Experiment gives Ag (Fm-3m) a mean surface energy of 1.14 J/m² (crystal-vapor).
Task: estimate the SCC-DFTB (tight binding) result for the (111) surface of Ag [Fm-3m] (9.4 Å film).
Answer: surface energy per unit area 1.07 J m-2

Task: estimate the PBE result for the Cu2Ni (110) surface [#12] (7.4-Å-thick slab).
Answer: E_vac − EF 4.51 eV

In the lab, the (110) surface of InSb (F-43m) shows an electron affinity of 4.59 eV (single crystal, (110) face, photoelectric threshold minus gap).
Q: What does PBEsol give for the (110) surface of zinc-blende InSb [F-43m] (9.2 Å film)?
A: The electron affinity is 3.86 eV.

Task: estimate the GFN1-xTB (tight binding) result for Si3C [#115].
Answer: volume 16.0 Å3/atom